Simulation summary

| Crystal | System | Functional | Remark | Result |
|---|---|---|---|---|
| an Al vacancy near the interface of Si3N4 on the polar faces of Al0.25Ga0.75N | 5.8 Å into the Al0.25Ga0.75N from interface 1, the metal face, (0001), of Al0.25Ga0.75N against Si3N4, at a site bonded to 4 N | hybrid DFT (HSE06) | one site in one model; not converged with the cell's size; this method missed its lab check | defect transition level above the valence band of Al0.25Ga0.75N for charge -2 → -3, without lattice relaxation after the transition 2.91 eV; ionic relaxation energy in charge state -3 after a vertical transition from charge state -2 0.76 eV; defect transition level above the valence band of Al0.25Ga0.75N for charge -3 → -2, without lattice relaxation after the transition 1.57 eV; ionic relaxation energy in charge state -2 after a vertical transition from charge state -3 0.59 eV; total mass-weighted displacement, -2/-3 1.7 amu^½ Å |
| Al2O3/Al0.25Ga0.75N(0001) interface with a nearby oxygen vacancy | a-Al2O3 on Ga-face Al0.25Ga0.75N(0001), interface 1, 0.8 Å into the a-Al2O3, 2 Al + 1 Ga neighbours | hybrid DFT (HSE06) | one site in one model; a metastable level; a lower structure may be missing; this method missed its lab check | defect transition level above the valence band of Al0.25Ga0.75N for charge +2 → +1, without lattice relaxation after the transition 3.70 eV; ionic relaxation energy in charge state +1 after a vertical transition from charge state +2 1.42 eV; defect transition level above the valence band of Al0.25Ga0.75N for charge +1 → +2, without lattice relaxation after the transition 0.86 eV; ionic relaxation energy in charge state +2 after a vertical transition from charge state +1 1.43 eV; total mass-weighted displacement, +2/+1 4.7 amu^½ Å |